{"formula": "Pb2SSe", "sg": "R-3m", "case": "(10-10) surface, 4.9 Å film", "xc": "PET-OMAD-S (machine-learned potential)", "surface energy [J/m²]": 0.32}
{"formula": "(001)-oriented InScAl2O6 surface", "sg": "P2_1/c, monoclinic", "case": "10.3 Å slab", "xc": "PBEsol0", "theoretical band gap [eV]": 4.02}
{"formula": "ordered Zr0.5Ti0.5O2", "case": "(100) film, slab thickness of about 8 Å", "xc": "PBEsol", "ionization energy [eV]": 6.87}
{"formula": "ordered W0.75Mo0.25B2", "sg": "P3m1, trigonal", "xc": "PET-MAD-S 1.6 (machine-learned potential)", "formation energy [eV per atom]": -0.38}
{"formula": "(11-20)-oriented MgCd3ZnTe5 surface", "sg": "R3m, rhombohedral", "case": "6.8 Å slab", "xc": "SevenNet-0 (machine-learned potential)", "surface energy [J/m²]": 0.21}
{"formula": "Sn3S2Se4", "sg": "R3", "case": "sheet, 2 layers", "xc": "r²SCAN", "electron effective mass [electron masses]": 0.34}
{"formula": "HfGeO4", "sg": "Cmmm", "case": "(100) surface, 16.5 Å film", "xc": "PBE", "electron affinity [eV]": 6.78}
{"formula": "Cd6Hg2MgZnSe10", "sg": "P1", "xc": "r²SCAN", "mean distance from Mg to its 4 nearest neighbours [Å]": 2.586}
{"formula": "CaHfPt2", "sg": "Amm2", "case": "(010) surface, 5.1 Å film", "xc": "LDA", "density of states within about 0.2 eV of the Fermi level [states/eV per atom]": 0.618}
{"formula": "CdO", "sg": "Fm-3m", "case": "(001) surface, 9.4 Å film", "xc": "r²SCAN", "electron affinity [eV]": 4.69}
{"formula": "GST124", "case": "sheet", "xc": "r²SCAN", "remark": "doubtful", "ionization energy [eV]": 4.66}
{"formula": "lithium iodate", "sg": "P3, trigonal", "case": "neutral fluorine interstitial defect (F(i)), 30 atoms per supercell", "xc": "HSE06", "theoretical widest gap near the Fermi level [eV]": 3.600, "theoretical gap between filled and empty levels [eV]": 0.745, "net spin moment of the cell [μB]": 0.988, "largest spin moment on one atom [μB]": 0.151, "measured": "undoped LiIO3 (P63): band gap = 4.37 eV (298 K)"}
{"formula": "(11-20)-oriented Pb5SSe2Te2 surface", "sg": "R3m, rhombohedral", "case": "8.8 Å slab", "xc": "PW91", "theoretical band gap [eV]": 1.07}
{"formula": "(001)-oriented thorium germanate surface", "sg": "I4_1/a, tetragonal", "case": "11.5 Å slab", "xc": "PBEsol", "surface energy [J/m²]": 1.01}
{"formula": "Nb2W2Se5Te3", "sg": "P3m1, trigonal", "case": "iodine atom occupying a tellurium lattice site (I(Te)) (site 1 of 3), site fraction 1/9", "xc": "PBE+D3(BJ)", "remark": "doubtful: the average over energy may be far from the value at the Fermi level itself, and can even change the other way", "density of states within about 0.4 eV of the Fermi level [states/eV per atom]": 0.474}
{"formula": "(111)-oriented vacancy-ordered double perovskite cesium hexachlorostannate surface", "case": "12.4 Å slab", "xc": "LDA", "ionization energy [eV]": 6.98}
{"formula": "(11-20)-oriented Pb3S2Se surface", "sg": "P-3m1, trigonal", "case": "6.3 Å slab", "xc": "LAK", "remark": "doubtful: it includes the strain energy of another functional's geometry", "surface energy [J/m²]": 0.57}
{"formula": "CdZrCSe", "sg": "P3m1", "case": "(11-20) surface, 8.0 Å film", "xc": "PBE0@PBE", "theoretical smallest direct gap [eV]": 2.479}
{"formula": "(11-20)-oriented KO3Br surface", "sg": "R3m, rhombohedral", "case": "11.8 Å slab", "xc": "r²SCAN+D3(BJ)-ATM", "surface energy [J/m²]": 0.27}
{"formula": "Na2Au3", "sg": "Immm, orthorhombic", "xc": "PET-MAD-S 1.6 (machine-learned potential)", "lowest optical phonon at the zone centre (negative if imaginary) [cm⁻¹]": 48.24}
{"formula": "(010)-oriented Ga4AlAs4Sb surface", "sg": "Cm, monoclinic", "case": "4.1 Å slab", "xc": "PBEsol", "electron affinity [eV]": 3.74}
{"formula": "NbO2", "sg": "P63/mmc", "case": "sheet, 3 layers", "xc": "PBE+D3(BJ)", "cleavage energy [J/m²]": 0.48}
{"formula": "Ag5CuSn2", "sg": "Pmm2, orthorhombic", "case": "germanium atom occupying a tin lattice site (Ge(Sn)) (site 1 of 2), 25% Ge-doped", "xc": "PBEsol", "lattice constant a [Å]": 4.663, "lattice constant b [Å]": 5.793, "lattice constant c [Å]": 5.083, "mean distance from the doped site to its 12 nearest neighbours [Å]": 2.878, "change in volume per atom [%]": -1.867}
{"formula": "MnP-type ruthenium arsenide", "xc": "LDA", "theoretical band gap [eV]": 0.00}